Computed values

LAK ΔSCF on r2SCAN geometries run on non-crystalline In–Ga–Zn oxide with [In]:[Ga]:[Zn] = 1:4:1, Ga atom (with a share of the trapped electrons; neighbours O at 1.86, 1.92 and 1.99 Å; nearest metal Ga at 2.47 Å; 1.73 Å from the defect) at an O vacancy (charge 0; the missing O was bonded to 3 Ga; nearest metals Ga at 1.5 Å, Ga at 1.7 Å, Ga at 2.5 Å, Ga at 3.3 Å and Ga at 3.5 Å) (remark: not checked against measurements; a learned potential made the glass) finished: XPS chemical shift ΔEb of the Ga 2p level relative to its mean in the defect-free film = -0.43 eV
r2SCAN ΔSCF run on non-crystalline In–Ga–Zn oxide with [In]:[Ga]:[Zn] = 1:3:6, random atom, defect-free (remark: not checked against measurements; a learned potential made the glass) finished: Ga 2p ⟨ΔEb⟩ over 16 sites (zero at the mean Ga binding energy of the film without defects) = 0.00 eV, XPS binding-energy shift of Ga 2p from the gallium average in the defect-free film (lowest value among 16 sites) = -0.35 eV, maximum ΔEB(Ga 2p) over 16 sites, referenced to the mean for Ga in the defect-free film = 0.38 eV, Ga 2p ΔBE spread (1σ over 16 sites) = 0.22 eV, Ga 2p XPS binding-energy shift from the element's average in the defect-free film (mean over the 13 sites 4-fold coordinated by O) = 0.03 eV, Ga 2p XPS binding-energy shift from the element's average in the defect-free film (mean over the 3 sites 5-fold coordinated by O) = -0.15 eV
r2SCAN ΔSCF run on wurtzite AlN, Ga-for-Al substitution adjacent to a Si-for-Al substitution, charge +1, atom: Ga with 4 N at 1.93 to 2.00 Å, part of the defect (remark: such values missed their lab check, which had only other elements) finished: Ga 2p binding energy minus that of gallium substituting for aluminum in charge state 0 = 0.60 eV, initial-state contribution to the Ga 2p core-level shift relative to substitutional Ga on the Al site in charge state 0 = 0.61 eV, Ga 2p XPS shift due to final-state effects (referenced to gallium substituting for aluminum in the 0 charge state) = -0.01 eV
HSE06 ΔSCF on r2SCAN geometries run on beta-Ga2O3, Pt-for-Ga substitution, charge +1, on the Ga site with 6 O at 1.94 to 2.07 Å, atom: Ga with 6 O at 1.91 to 2.13 Å, 3.1 Å from the defect (remark: such values missed their lab check, which had only other elements) finished: Ga 2p BE shift referenced to the same crystallographic site in the pristine host = 0.44 eV, Ga 2p XPS chemical shift vs. the mean of all gallium sites in the defect-free crystal = 0.39 eV